First-principles data

SnSiO4 (#5)
functional: MS2
remark: doubtful: it includes the strain energy of another functional's geometry
ΔE_f: -2.17 eV atom⁻¹

AlBN2 (#25)
functional: rev-vdW-DF2
direction-averaged hole mass m_h (harmonic mean): 1.625 m_e

Hf3Zr2N5 (hafnium zirconium nitride) (#166)
functional: DFT (LDA)
average volume per atom: 11.3 A^3/atom

1T-HfSe2, -4.5% biaxial strain in the (0001) plane, other dimensions held
functional: optB86b-vdW
remark: without LO-TO splitting
ω_max(Γ): 234 cm⁻¹